Computed values

MgTa2B6 (R-3m)
functional: r²SCAN
electrical resistivity of a square nanowire 8 nm wide at 300 K (r2SCAN): 39.5 μΩ-cm

BaNb2O6 (Pbcn), temperature: 300
functional: Boltzmann equation in the hybrid HSE06
average lattice thermal conductivity at 300 K from the Boltzmann transport equation (HSE06): 1.93 W/m-K
smallest principal value of the HSE06 BTE lattice thermal conductivity tensor at 300 K: 1.34 W/m-K
ratio of κ_L along the most conductive direction to that along the least conductive at 300 K (Boltzmann transport, HSE06): 2.19
mode-averaged phonon linewidth normalized by frequency at 300 K with the HSE06 hybrid functional: 3.1 %
off-diagonal fraction κ_OD/κ_L at 300 K from phonon Boltzmann transport at the HSE06 level: 25.25 %

NaInP2 (P-42_1m)
functional: r2SCAN+rVV10
incompressibility: 40 GPa

KCa3N12 (P6/mmm), wavelength: 633, thickness: 10
functional: r2SCAN, from the optical spectrum
ħω_p (Drude): 2.18 eV

rhombohedral alite (Ca3SiO5)
functional: HSE06
phonon thermal conductivity in the direction of highest conductivity at 300 K from HSE06 Boltzmann transport calculations: 2.77 W/m-K

ZnBeTe2 (P-4m2)
functional: r²SCAN
ρ: 5.36 g/cm³
energy above the convex hull of competing phases: 20 meV/atom
energy of cohesion: 2.95 eV/atom

NiGa2S4 (P-3m1)
functional: r2SCAN+rVV10
net magnetization: 0.00 μB per atom

WRu3 (P6_3/mmc)
functional: r2SCAN, quasi-harmonic to first order
mean linear thermal expansion coefficient at 300 K from r2SCAN: 6.8 ppm/°C
r²SCAN mean coefficient of linear thermal expansion (CLTE) between 300 and 1000 K: 7.2 ppm/°C
r2SCAN Grüneisen parameter γ at 300 K: 2.34
r2SCAN thermal pressure coefficient at 300 K: 6.67 MPa/K